First-principles data

crystal; symmetry; theory; remark; result; experimental value
Y2RhAl; #11; r²SCAN; -; density of electronic states at εF 0.80 per eV per atom; -
YNiRh; #74; r²SCAN; -; "Y 4d projected DOS at the Fermi level (states/eV per Y atom) 0.52; Ni 3d projected DOS at the Fermi level (states/eV per Ni atom) 1.04; Rh 4d projected DOS at the Fermi level (states/eV per Rh atom) 0.79"; -
CsTl2MnBr6; #14; r2SCAN+U+rVV10; -; volume 34.4 Å³/atom; -
RbLuBeF6; #11; HSE06; -; theoretical band gap Eg 9.81 eV; -
Ba2Mn2O5; Imma; HSE06; -; maximum magnitude of the atomic-sphere moment μ(Mn) 3.61 Bohr magnetons; -
Ac4AgO7; #12; r²SCAN; -; "unscreened free-carrier plasma energy ħω_p 1.87 eV; minimum unscreened plasma energy over polarizations 0.04 eV; lowest bulk plasmon energy 1.50 eV; interband absorption onset energy 4.30 eV; width of the transparency window above the plasmon 2.80 eV; absorptance averaged over the solar spectrum in the opaque limit 78 %"; -
C16H16ClMnN2O3; #4; r2SCAN+rVV10; -; Curie–Weiss temperature -4.3 K; -
CoHC5O4; C2/m; r2SCAN shifted to the HSE06 gap; -; "zero-frequency electronic refractive index 1.91; electronic part of the relative permittivity (εel) 3.67; index of refraction at 589 nm 1.99; long-wavelength Δn 0.423; birefringence at 589 nm 0.499; V-number 15"; -
La3NiSn2; #62; r²SCAN; -; formation energy from the elements -0.76 eV atom⁻¹; -
Sc5Mg2; #139; r²SCAN; metallic, and in good metals electrons carry most of the heat; "Pugh ratio (K/G) 1.47; longitudinal acoustic velocity 6.06 km/s; shear wave velocity 3.62 km/s; vm 4.01 km/s; Debye temperature TD 411 K; glass limit of κ_lat 0.88 W m⁻¹ K⁻¹"; -
rubidium indium molybdate (RbInMo2O8); #62; r²SCAN; -; "molybdenum 4d occupation number per atom 3.4; mean energy of the filled molybdenum 4d states measured from the valence band edge -3.33 eV; oxygen 2p occupation number per atom 4.8; mean energy of the filled oxygen 2p states measured from the valence band edge -1.67 eV"; -
BaGeN2; #64; r2SCAN shifted to the HSE06 gap; -; "index of refraction along a at a wavelength of 589 nm 2.34; b-axis refractive index at 589 nm 2.32; refractive index along the c axis at 589 nm 2.34"; -
CaNbPd6; #123; r²SCAN; -; "shear modulus 69.7 GPa; E-modulus 180 GPa; Poisson coefficient 0.29; mass density 9.94 g/cm^3; bulk modulus (K) 146 GPa; universal anisotropy index (5G_V/GR + KV/KR − 6) 0.24"; -
iron(III) vanadate (FeVO4); #63; r2SCAN+U; -; "Néel temperature 33 K; mean-field estimate of the ordering temperature 86 K; Curie–Weiss temperature -105 K; energy width of the spin-wave spectrum 8.2 meV; spin-wave velocity along the fastest direction 3.4 km/s; smallest spin wave velocity 1.1 km/s"; FeVO4 (P-1): Néel temperature 22 K (Mössbauer)
CaPu4O12; C2/m; r2SCAN+U; -; "mean net atomic charge of Ca from Bader analysis 1.62 e; mean net atomic charge of Pu from Bader analysis 2.68 e; mean net atomic charge of O from Bader analysis -1.03 e"; -
Ba2PtGaN; #11; r2SCAN+rVV10; -; "average Bader volume of Ba 26.3 Å3; average Bader volume of Pt 31.3 Å3; average Bader volume of Ga 15.1 Å3; average Bader volume of N 18.3 Å3"; -
VMnFe; #156; r²SCAN; -; formation energy from the elements -0.12 eV atom⁻¹; -
BaLaCoO4; #19; r2SCAN+U; -; net magnetic moment μ 0.00 μ_B/atom; -
YMg2Pd; #63; r²SCAN; metallic, and in good metals electrons carry most of the heat; "Pugh ratio (K/G) 2.29; longitudinal acoustic velocity 4.70 km/s; shear wave velocity 2.47 km/s; vm 2.76 km/s; Debye temperature TD 293 K; glass limit of κ_lat 0.68 W m⁻¹ K⁻¹"; -
ScRu2; #194; r²SCAN; -; "imaginary dielectric function ε2 (interband only) at 3 eV 22; imaginary dielectric function ε2 (interband only) at 5 eV 9.0"; -
Ca2MnO3; #164; r2SCAN+U; -; "nearest-neighbour Mn–O distance 2.28 Å; nearest-neighbour Ca–O distance 2.36 Å"; -
C8H14INO2Si; P21; r2SCAN+rVV10; -; "formation energy relative to the convex hull 242 meV atom⁻¹; atomisation energy per atom 4.44 eV atom⁻¹; mass density 1.88 g/cm^3; spin-orbit-corrected formation energy per atom -0.326 eV atom⁻¹"; -
LiSnS2; #166; r²SCAN; -; (ρλ)_max (worst transport axis) 23.7 ×10⁻¹⁶ Ω m²; -
RhPdCuIn; #216; r²SCAN; -; compression modulus 172 GPa; -